First-principles data

PBEsol on rescaled r2SCAN geometries run on Mo (Im-3m), cleavage through a sheet of Au on Mo sites in the (100) plane, 2.52 Au per nm² or 1 per 4 primitive cells of the plane, neutral cell, cut between atomic planes 1.58 Å apart (remark: the same calculation in r2SCAN missed its lab check; may be of another magnetic state) finished: change in the relaxed work of separation per Au atom (its segregation energy from the crystal to the new surface, negative if it embrittles) = -2.75 eV, relative change in the relaxed work of separation (from the pure crystal's) = -15.9 %